First-principles data

Q: What does the Boltzmann equation for a metal (on r²SCAN's electron-phonon coupling, with PBEsol's spin-orbit correction) give for Hf₆CoSb₂ (P6̄2m, no. 189)?
A: The mean free path of electrons at 300 K in r2SCAN, with any correction for spin-orbit coupling is 3.3 nm, the phonon-limited resistivity at 300 K in r2SCAN, with any correction for spin-orbit coupling is 61.17 μΩ cm, the resistivity at 300 K of a square wire 8 nm wide in r2SCAN, with any correction for spin-orbit coupling is 28.5 μΩ cm, the Drude lifetime of the electrons at 300 K is 7.39 fs, the ratio of the highest to the lowest resistivity by direction in r2SCAN, with any correction for spin-orbit coupling is 7.60 and the phonon-limited resistivity at 300 K along the best direction in r2SCAN, with any correction for spin-orbit coupling is 25.76 μΩ cm.

Task: estimate the phonons alone in r²SCAN, at 300 K result for Zr₂C (R3̄m, no. 166).
Answer: mean free path of electrons at 300 K in r2SCAN, with any correction for spin-orbit coupling 6.4 nm and phonon-limited resistivity at 300 K in r2SCAN, with any correction for spin-orbit coupling 25.39 μΩ cm

Task: estimate the phonons alone in r²SCAN, at 300 K result for WC-type VN (P6̄m2, no. 187).
Answer: mean free path of electrons at 300 K in r2SCAN, with any correction for spin-orbit coupling 38.5 nm and phonon-limited resistivity at 300 K 19.77 μΩ cm
Experiment gives VN (Fm-3m) a resistivity of 85.9 μΩ cm.

Q: What does phonons alone in r²SCAN, at 300 K give for YRhAl (Pnma, no. 62)?
A: The mean free path of electrons at 300 K in r2SCAN, with any correction for spin-orbit coupling is 4.3 nm and the phonon-limited resistivity at 300 K in r2SCAN, with any correction for spin-orbit coupling is 45.39 μΩ cm.